- a-HfO2 with a surface OH coverage of 6.7 per nm², reaction O-H* + Ru(EtCp)2 → O-Ru(EtCp)* + EtCpH (Ru(EtCp)2 = bis(ethylcyclopentadienyl)ruthenium) at a full inhibitor layer of 3-hexyne (bound by hexyne + H* → C6H11*; 2.5 per nm²), less one molecule per cell,, 10 Pa gas pressure, 1.19 nm² cell: transition-state theory on rev-vdW-DF2//r²SCAN+rVV10 (remark: not checked against measurements; from a constrained structure, not a true saddle; one patch of a glass that a learned potential made; with estimated vibrations) log10 of the fraction of impinging molecules that react at 250 °C -21.3
- single N-for-O substitution in an amorphous oxide with cation composition In:Ga:Zn = 2:1:1, average over 3 sites with 3 In and 1 Zn in the defect anion's first shell, εF at the CBM, chemical potentials ½E(N2) and ½E(O2): hybrid DFT (HSE06) (remark: a learned potential made the glass; not checked against measurements, and a related check on crystals missed; a single hole may be bound too weakly) E_f (q = 0) 5.06 eV
- hydroxylated α-cristobalite SiO2(101) (single silanols, 4.9 OH/nm²), surface O atom (bonded to Si, and to Al of the adsorbate; 0.3 Å below the adsorbate-free surface's top heavy atom) beside the adsorbed product of the step O-H* + AlMe2Cl → O-AlMeCl* + CH4, adsorption density 0.61 nm⁻²: PBEsol ΔSCF on r²SCAN+rVV10 geometries (remark: its lab check passed, but had no case like this; the product may have lower forms) O 1s XPS binding energy referred to the vacuum level of the surface before adsorption and calibrated to a single measured peak 536.89 eV, O 1s chemical shift referenced to the substrate's own O 1s line -1.05 eV
- Be-doped rock-salt MgO (2 Be replacing Mg in 16 formula units), model: one quasi-random cell, film orientation: (001), biaxial strain: -1%, space group: P1: r²SCAN+rVV10 (remark: not checked against measurements) O contribution to the valence band maximum 0.97, oxygen character of the conduction-band-edge states 0.50, magnesium character of the conduction-band-edge states 0.39, beryllium character of the conduction-band-edge states 0.11
- interstitial F in a stack of monoclinic HfO2(010) between TiN(001) electrodes, 2.0 Å from the electrode's outer plane at interface 1, 9.4×10¹³ per cm²: hybrid DFT (HSE06) (remark: one site in one model; the defect moves or rebonds away from this site; includes another atom's leaving its site; includes a wider rearrangement of the stack; not checked against measurements) E_f(EF,electrode) relative to molecular F2 -5.29 eV
- non-crystalline InGaZnO4, Zn atom (bonded to 4 O; to 5 O without the defect; 2.16 Å from the defect) at an O vacancy (charge 0; the missing O was bonded to 1 In, 2 Ga and 1 Zn; nearest metals Ga at 1.5 Å, Ga at 1.7 Å, Zn at 2.2 Å, In at 2.4 Å and Ga at 3.5 Å): DFT (r2SCAN) (remark: such values missed their lab check; a learned potential made the glass) nuclear quadrupole coupling constant C_Q of ⁶⁷Zn 32.2 MHz, η (EFG) 0.07
- a free-standing (0001) film of 12 cation layers cut from α (corundum, R-3c) Al2O3, indexed on a 4.8 × 4.8 × 13.0 Å cell, bare: r²SCAN+rVV10 (remark: not checked against measurements; the k-mesh can miss a band edge) average ionization potential of the two surfaces 6.65 eV, average electron affinity (EA) of the top and bottom surfaces 1.24 eV, calculated band gap (counting any surface states) 5.4 eV
- fluorine atom bound to the bare copper(110) surface, 0.93/nm² coverage: r²SCAN+rVV10 deformation energy of the substrate 0.08 eV, interaction energy between the deformed adsorbate and the deformed surface -4.45 eV, change in nonlocal dispersion energy on adsorption -0.06 eV, change in zero-point energy upon adsorption 0.05 eV, largest harmonic wavenumber of the adsorbed species 440 1/cm
- surface reaction Mo(OH)Cl4_ads → MoCl4_ads + OH_ads over Mo(111): harmonic transition-state theory on rev-vdW-DF2 (remark: this method missed its lab check on barriers; the path may rise further; only an estimate, as no saddle converged; further bonds break past the saddle) log10(k1/s⁻¹), forward step, T = 200 °C 12.1, log10(k1/s⁻¹), forward step, T = 300 °C 12.1, log10(k1/s⁻¹), forward step, T = 400 °C 12.1, base-10 logarithm of the per-site reverse rate constant in s⁻¹ at 300 °C and unit coverages 12.6
- initially bare MgO(100), after replacing 0.7 O per nm² by 2 Cl each, 1.41 nm² cell: HSE06//r²SCAN+rVV10 valence band maximum of the slab's upper half relative to vacuum -6.61 eV, lowest unoccupied eigenvalue of the upper half of the slab, aligned to the vacuum level -1.65 eV
- β-Si3N4, Au incorporated on the Si sublattice, total magnetization (μB): 2 for q = +1, 1 for q = 0: hybrid DFT (HSE06) (remark: the spin is unsure; such values missed their lab check) ΔE_rel at q = +1, initial geometry q = 0 0.50 eV, S (q = +1, from the q = 0 geometry) 7.8, effective phonon energy ħΩ in charge state +1, along the +1/0 configuration coordinate 48 meV, ΔE_rel at q = 0, initial geometry q = +1 0.63 eV, S (q = 0, from the q = +1 geometry) 9.1, effective phonon energy ħΩ in charge state 0, along the +1/0 configuration coordinate 56 meV
- AlMe3 adsorbed on Si0.5Ge0.5(100), with OH on each dimer's Si and H on its Ge, on alternate sides of the row, coverage 0.82 per nm², reacted: split into AlC2H7O (with OH from the surface, unbound) and CH3 (on Si), 1 Al-C bond opened: HSE06-D3//r²SCAN+rVV10 (remark: not checked against measurements; one random arrangement of the alloy; counts from the monomer, though the vapour can be largely dimers; other products may be lower) reaction energy for chemisorption from the gas, with reaction at the surface (negative = exothermic) -1.78 eV
- amorphous In-Ga-Zn oxide (In:Ga:Zn = 1:3:6), O atom (bonded to 1 In, 1 Ga and 2 Zn; 3.79 Å from the defect) at interstitial H (charge -1; as H on metal; nearest metals Ga at 1.6 Å, Zn at 1.9 Å, Ga at 2.5 Å, Zn at 3.2 Å and Zn at 3.5 Å): HSE06 on r²SCAN geometries (remark: such values missed their lab check; a learned potential made the glass; usually not the lowest form at this charge; the sign means little, as η is near 1) oxygen-17 quadrupolar coupling C_Q -2.57 MHz
- subsurface P interstitial in Rh(110), 1.6 P atoms/nm², lowest-energy site 2.15–4.3 Å below the surface: rev-vdW-DF2 (remark: metastable, as a structure with a displaced host atom lies lower) frozen-host frequency of the lowest-lying of the three vibrational modes of the phosphorus atom 450 1/cm, second lowest of the three P normal-mode frequencies in a rigid host 475 1/cm, P vib. freq. (fixed host, max. of 3 modes) 477 1/cm
- gas-phase reaction TaCl4(NHEt) → TaHCl4 + HN=CHMe: transition-state theory on ωB97M(2)//PBE0-D3(BJ) (remark: not checked against measurements; the saddle lies below the separated products) log10 of the high-pressure-limit rate constant in s⁻¹ at 200 °C -4.6, log10 of the high-pressure-limit rate constant in s⁻¹ at 300 °C -1.5, log10 of the high-pressure-limit rate constant in s⁻¹ at 400 °C 0.7
- isolated system of one neutral aluminum atom and one neutral indium atom, lowest-energy electronic solution found, head-on encounter, energy as ECM: scalar-relativistic r²SCAN (remark: not checked against measurements) minimum approach distance at an energy of 1 eV 1.964 Å, minimum approach distance at an energy of 3 eV 1.826 Å, minimum approach distance at an energy of 10 eV 1.578 Å, minimum approach distance at an energy of 30 eV 1.299 Å, minimum approach distance at an energy of 100 eV 1.014 Å, minimum approach distance at an energy of 300 eV 0.780 Å
- amorphous In-Ga oxide (In:Ga = 3:1), O atom (bonded to 2 In and 1 Ga; 3.10 Å from the defect) at an O vacancy holding one H (charge +1; as H on metal; the missing O was bonded to 1 In and 2 Ga; nearest metals Ga at 1.7 Å, In at 2.2 Å, Ga at 2.4 Å, Ga at 2.7 Å and Ga at 3.5 Å): DFT (r2SCAN) (remark: not checked against measurements; a learned potential made the glass; without the cell's charged background, about 0.2 eV higher per unit of positive charge; with the core hole its sign may differ) initial-state O 1s core-level binding energy shift relative to the O average in the defect-free film -0.31 eV, initial-state oxygen 1s core-electron binding energy minus that of the same atom without the defect -0.04 eV
- the reaction CH3CHNCH3* → CH3CNCH3* + H* on Si-terminated IrSi(011) (axes b < a < c): r²SCAN+rVV10//rev-vdW-DF2 (remark: the same calculation in rev-vdW-DF2 missed its lab check) activation energy (Ea) relative to the adsorbed reactant state 0.38 eV, ETS relative to the gas-phase reactant -1.59 eV
- gaseous Al(C5Me5)Me, name: methyl(pentamethylcyclopentadienyl)aluminium: ωB97M-V without VV10//ωB97X-D3(BJ) (remark: not checked against measurements) mean static electronic polarizability ⟨α⟩ 25.6 Å^3
- aqueous oxidation of the Si-Si bond of Si(OH)3-SiH3 (a cluster model of silicon) by H2O2 with F⁻, +3 explicit H2O, [preassociated etchant] = 1 M, stepwise oxidation: r²SCAN-D4/SMD//B3LYP-D4 (remark: this method missed its lab check) Gibbs energy of activation at 25 °C taken as the largest increase from the reactants or any preceding minimum 48.2 kJ mol⁻¹, decadic logarithm of the Eyring–Polanyi rate per bond in s⁻¹ at 25 °C with the pre-formed etchant complex at 1 mol dm⁻³ 4.3
- C diffusion along the coincidence interface of Rh(111) with Si-terminated 3C-SiC(111), 4:3 surface unit cells, twist angle 30°, in-plane strain in SiC of 0.7% and 0.7%: DFT (r2SCAN) (remark: this method missed its lab check; an idealized interface) segregation energy relative to the most stable site in bulk Rh (negative = favourable) -0.39 eV
- hydrogen interstitial defect in a-In-Zn-O, In/Zn = 1/3, q = +1, H attached to an O that binds Zn at 2.02 Å, In at 2.23 Å and In at 2.50 Å, with the second-nearest O 1.64 Å from H: DFT (r2SCAN) (remark: a learned potential made the glass; this method's wavenumbers just missed their lab check) O-H stretching mode frequency (harmonic) 3086 1/cm, O-H bond length 0.993 Å, net Bader charge of H 0.59 e
- amorphous In-Ga-Zn oxide (In:Ga:Zn = 10:1:1), O atom (neighbours In at 2.10 Å (which has 6 O), In at 2.19 Å (6 O), In at 2.26 Å (6 O), In at 2.37 Å (6 O)), defect-free, quenched sample 1, 1 eV broadening, energy scale calibrated to ZnO's measured peak: LAK with a full core hole on r²SCAN geometries (remark: not checked against measurements; a learned potential made the glass) O K-edge XANES peak height (absolute cross section, peak 1 of 2) 0.98 Mb, σ_peak (O K-edge, 2nd of 2 peaks) 0.84 Mb
- gas-phase reaction Al(CH3CH(CH2)CH3)2(CH3O) → Al(CH3CH(CH2)CH3)(CH3CHCH2)(CH3O) + CH3: PBE0-D3(BJ) (remark: not checked against measurements) enthalpy change for the reaction at 298 K 316.7 kJ mol⁻¹, reaction entropy at 298 K and 1 bar 177 J/(mol K)
- C migration toward the interior of iridium at its stepped (211) surface, 1.4 × 10¹⁴ C atoms/cm², migration from the most favorable site no deeper than 2.15 Å to the most favorable one 2.15–4.3 Å deep: BEEF-vdW + harmonic transition-state theory on rescaled rev-vdW-DF2 geometries and vibrations decimal logarithm of the rate constant k in reciprocal seconds at 200 °C -14.0, decimal logarithm of the rate constant k in reciprocal seconds at 300 °C -9.4, decimal logarithm of the rate constant k in reciprocal seconds at 400 °C -6.1
- orthorhombic SrPtIn4 in Cmcm, geometry optimized at the r²SCAN level, axis convention a < c < b: LAK + Boltzmann transport with a constant relaxation time (remark: the same calculation in r2SCAN missed its lab check on Hall coefficients for a constant mean free path; a component's sign depends on the scattering that is assumed) low-field ordinary Hall constant at 295 K for a field applied along the a direction (positive if hole-like) 1.31 ×10⁻¹⁰ m³/C, ordinary Hall coefficient R0 at 295 K in a weak field parallel to b (negative for electron-like carriers) -0.282 ×10⁻¹⁰ m³/C, initial slope dρ_H/dB of the ordinary Hall resistivity at 295 K for B ∥ c (negative if electron-like) 2.59 ×10⁻¹⁰ m³/C, ordinary Hall effect (OHE) coefficient averaged over orientations at 295 K (weak field, negative for electrons) 1.20 ×10⁻¹⁰ m³/C
- Si(001)-(2×1):Cl at an in-plane strain of −3.0%, reaction GeH4(g) + Cl* → H* + GeH3Cl(g) (exchange with a surface group; the two bonds swap partners) at a surface Si atom, 2.22 nm² supercell: HSE06-D3(BJ)//r²SCAN+rVV10 (remark: not checked against measurements) E_ads of the unreacted molecule (negative = bound) -0.19 eV, energy change on going from the separated reactants to the separated products 0.25 eV, reaction energy from separated reactants to adsorbed products, before desorption 0.38 eV
- As dangling bond backed by one As atom, one Ga atom and one In atom near the Al2O3 interface with the As-terminated (001) face of In0.5Ga0.5As, 1.4 Å into the In0.5Ga0.5As from interface 2, the lower As-terminated (001) face of In0.5Ga0.5As against Al2O3, total charge 0, reaction: As• + NH3 → As-NH2 + H: r²SCAN+rVV10 (remark: one path at one site in one model; the bonds that change differ from those named; the released atom ends up bonded, not free; the products have a lower arrangement; not checked against measurements) formation energy of the final state from the neutral dangling bond and gas-phase NH3 -0.79 eV
- GaN in the flat-layer P6_3/mmc-type hexagonal structure (planarity imposed), 8.33% of cation sites occupied by La, in-plane cell vectors of the wurtzite phase's (0001) plane scaled by 0% biaxial strain, one special quasi-random Ga44La4N48 cell: DFT (LDA) (remark: not checked against measurements) lattice constant a 3.222 Å, c-axis lattice parameter 5.265 Å
- reaction TaOF2(g) + e⁻ → TaF2⁺(g) + O(g) + 2e⁻: PBE0-D3(BJ)//ωB97X-D3(BJ) (remark: not checked against measurements) thermodynamic threshold energy at 0 K 15.90 eV
- one Na adatom on free-standing graphene with a H-saturated four-atom hole (one C and its three neighbours removed), one H per each of 6 edge atoms: HSE06+rVV10 on r²SCAN+rVV10 geometries (remark: not checked against measurements) ΔE‡ for passage through the sheet, relative to the landing site 0.73 eV
- gas-phase reaction GaPh3 → GaPh2 + Ph: ωB97M-V//PBE0-D3(BJ) (remark: not checked against measurements) DH_298 (bond dissociation enthalpy) 373.1 kJ mol⁻¹, Gibbs free energy change of the reaction at 298 K and 1 bar 311 kJ mol⁻¹, Gibbs free energy change of the reaction at 500 K and 1 bar 267 kJ mol⁻¹, Gibbs free energy change of the reaction at 700 K and 1 bar 223 kJ mol⁻¹